Computed values

Formula  Symmetry  Functional  Drude plasma energy ħΩ_p [eV]  Fermi-surface rms average of vF [×10⁵ m/s]  λ × ρ0 [×10⁻¹⁶ Ω m²]  Minimum plasma frequency [eV]  Plasma frequency along the direction where it is highest [eV]  Electrical resistivity times electron mean free path (ρ·λ) for transport along the best axis [×10⁻¹⁶ Ω m²]
Hf2WGa2  P4/mbm  DFT (r2SCAN)  4.23  4.97  14.1  3.84  4.90  10.6